Crystal, Theory, Remark, Kubo-Greenwood resistivity at 300 K [μΩ-cm]
Ti₃₉W₂₉Zr₃₂ metallic glass, r2SCAN, a learned potential made the glass; some cells are partly ordered, 149